crystal; symmetry; system; functional; calculated electronic band gap [eV]; measured
HfZrO₄; I4₁/a; +4.5% biaxial strain in the (001) plane; HSE06@PBE; 5.39; -
Al₂SeS; -; two-dimensional crystal, on the lattice of Ga2SeS; DFT (LDA); 1.86; -
YIn₂N₃; C2/c; -4.5% biaxial strain in the (001) plane, other dimensions held; BLYP; 1.47; -
Sc₂AlBiO₆; R3; -; DFT-PBE; 2.59; -
SnPtS3Se; Ima2; -; DFT-PBEsol; 0.39; -
CaHfRu4Ge4; C2/m; +1.2% shear strain between [001] and [010]; MS2; 0.00; -
Pb₄MnS₂Te₃; C2/m; +1% biaxial strain in the (001) plane; DFT-PBE; 0.20; -
CdHgZn2S4; P3m1; -; DFT-PBEsol; 0.63; -
Nb₂WTiO₈; Pm; -; r²SCAN+rVV10; 0.00; -
GaP; -; -; GW (G0W0 from LDA); 2.32; band gap = 2.24 eV (300 K)
Zn₂SSe; P3m1; -0.5% uniaxial strain along [0001]; HSE06@PBE; 2.53; -
Ba10InAl10Bi; Pmm2; +2.4% biaxial strain in the (001) plane, other dimensions held; r²SCAN+SOC; 0.00; -